DFT results

formula & symmetry & case & method & remark & result \\
\hline
GaIn6Te4Se3 & Cm & neutral vacant In site (site 5 of 6), periodic cell with 42 atoms & PBEsol & - & electronic density of states near the Fermi level (within about 0.4 eV) 0.378 states/eV per atom \\
Co2CeP2 & I4/mmm & neutral vacant Co site, periodic cell with 25 atoms & PBEsol & - & electronic density of states near the Fermi level (within about 0.4 eV) 1.331 states/eV per atom; spin polarization near the Fermi level -4.95 %; total spin moment m_s of the cell 4.593 μB; largest local magnetic moment (spin contribution) 0.713 μB \\
Au2As4OF23 & P1 & - & r²SCAN+D3(BJ) & - & electronic density of states near the Fermi level (within about 0.4 eV) 0.096 states/eV per atom \\
Ni3CoGe2Si2 & Amm2 & - & PBEsol & - & electronic density of states near the Fermi level (within about 0.4 eV) 0.270 states/eV per atom \\
NiSiP2 & P-4m2 & neutral vacant P site, periodic cell with 32 atoms & r2SCAN & - & electronic density of states near the Fermi level (within about 0.4 eV) 0.411 states/eV per atom \\
Sr5Ga9 & R-3m & - & vdW-DF-C09 & - & electronic density of states near the Fermi level (within about 0.4 eV) 0.407 states/eV per atom \\
Nb5Ba2O9 & P4/mmm & - & AM05 & - & electronic density of states near the Fermi level (within about 0.4 eV) 0.212 states/eV per atom \\
Pt2NbMg & P4/mmm & neutral H interstitial, periodic cell with 32 atoms & r2SCAN & - & electronic density of states near the Fermi level (within about 0.4 eV) 0.388 states/eV per atom \\
Pd3RuSc4 & P4/mmm & - & r2SCAN & - & electronic density of states near the Fermi level (within about 0.4 eV) 0.500 states/eV per atom \\
IrNb3 & Pm-3n & substitutional W on the Ir site, 1/8 substitution & LDA (VWN) & - & electronic density of states near the Fermi level (within about 0.4 eV) 0.781 states/eV per atom \\
α-molybdenum diboride & P6/mmm & substitutional Ga on the Mo site, 1/8 substitution & LDA & - & electronic density of states near the Fermi level (within about 0.4 eV) 0.474 states/eV per atom \\
Ga2CoTi6 & P-62m & substitutional Mn on the Ti site (14-fold site), 16.7% Mn substitution & LDA & - & electronic density of states near the Fermi level (within about 0.4 eV) 0.986 states/eV per atom \\
CrMgF6 & P312 & neutral vacant F site, periodic cell with 24 atoms & PBEsol & - & electronic density of states near the Fermi level (within about 0.4 eV) 0.501 states/eV per atom; spin polarization near the Fermi level 100 %; total spin moment m_s of the cell 7 μB; largest local magnetic moment (spin contribution) 2.025 μB \\
Al2PtIrMg4 & P-6m2 & substitutional Mn on the Mg site (next to 3 Al, 3 Ir, 4 Mg and 1 Pt), 1/16 substitution & BLYP & - & electronic density of states near the Fermi level (within about 0.4 eV) 0.430 states/eV per atom; spin polarization near the Fermi level -0.36 %; total spin moment m_s of the cell 3.261 μB; largest local magnetic moment (spin contribution) 3.418 μB \\
Sr2Au4Al3Ge & P-4m2 & neutral Al vacancy (4-fold site), 40-atom cell & HSE06 & - & electronic density of states near the Fermi level (within about 0.4 eV) 0.341 states/eV per atom \\
PtPdSi4 & Fdd2 & - & HISS & doubtful: the k-mesh, or the interpolation on it, may be too coarse & electronic density of states near the Fermi level (within about 0.4 eV) 0.251 states/eV per atom \\
Sr6ZnIn & C2/m & neutral H interstitial, 32-atom cell & HSE06 & doubtful: the average over energy may be far from the value at the Fermi level itself, and can even change the other way & electronic density of states near the Fermi level (within about 0.4 eV) 0.699 states/eV per atom \\
Pb2Ru & P4/mmm & - & r2SCAN & - & electronic density of states near the Fermi level (within about 0.4 eV) 0.952 states/eV per atom \\
CoFeVTi & F-43m & substitutional Sc on the Ti site, 1/8 substitution & r²SCAN+rVV10 & doubtful & electronic density of states near the Fermi level (within about 0.4 eV) 0.757 states/eV per atom; spin polarization near the Fermi level 48.36 %; total spin moment m_s of the cell 12.92 μB; largest local magnetic moment (spin contribution) 1.648 μB \\
MgV4AlC2 & P-6m2 & Pb substituting for Al, 1 in 4 & r²SCAN+rVV10+SOC & - & electronic density of states near the Fermi level (within about 0.4 eV) 0.631 states/eV per atom \\
La6As2SeS3 & C2/m & - & v2-sregTM & - & electronic density of states near the Fermi level (within about 0.4 eV) 0.463 states/eV per atom \\
Co2MnGe & Fm-3m & substitutional As on the Co site, 12.5% As substitution & LDA & - & electronic density of states near the Fermi level (within about 0.4 eV) 0.737 states/eV per atom; spin polarization near the Fermi level -20.97 %; total spin moment m_s of the cell 19.6 μB; largest local magnetic moment (spin contribution) 3.008 μB \\
Al7Cr & Fm-3m & neutral antisite Al on the Cr sublattice, periodic cell with 32 atoms & mBEEF & - & electronic density of states near the Fermi level (within about 0.4 eV) 0.363 states/eV per atom; spin polarization near the Fermi level -5.64 %; total spin moment m_s of the cell 11.38 μB; largest local magnetic moment (spin contribution) 3.455 μB \\
Nb3Ru5B2 & P4/mbm & neutral B vacancy, 40-atom cell & optB88-vdW & - & electronic density of states near the Fermi level (within about 0.4 eV) 0.376 states/eV per atom \\
Ni5Pt4Ir & P4/mmm & - & r2SCAN & - & electronic density of states near the Fermi level (within about 0.4 eV) 1.143 states/eV per atom; spin polarization near the Fermi level -33.74 %; largest local magnetic moment (spin contribution) 0.909 μB \\
WGe2 & I4/mmm & Pt substituting for W, 1 in 9 & revTPSS & - & electronic density of states near the Fermi level (within about 0.4 eV) 0.267 states/eV per atom \\
Al2La6O & Fm-3m & neutral vacant La site, periodic cell with 36 atoms & r2SCAN & - & electronic density of states near the Fermi level (within about 0.4 eV) 0.965 states/eV per atom \\
MoNb2Se2Te4 & P3m1 & - & HSE06 & - & electronic density of states near the Fermi level (within about 0.4 eV) 0.478 states/eV per atom \\
TaHf2Ge6 & C222 & - & PBEsol & - & electronic density of states near the Fermi level (within about 0.4 eV) 0.294 states/eV per atom \\
Nb3Se4 & P6_3/m & substitutional Li on the Nb site, 1/12 substitution & HSE06 & - & electronic density of states near the Fermi level (within about 0.4 eV) 0.266 states/eV per atom \\
Nb2PdS6 & C2/m & - & LDA & - & electronic density of states near the Fermi level (within about 0.4 eV) 0.182 states/eV per atom \\
Mn3Au4 & I4/mmm & V substituting for Mn (14-fold site), 1 in 15 & r2SCAN & not the ground state & electronic density of states near the Fermi level (within about 0.4 eV) 0.388 states/eV per atom; spin polarization near the Fermi level -8.33 %; total spin moment m_s of the cell 62.43 μB; largest local magnetic moment (spin contribution) 4.267 μB \\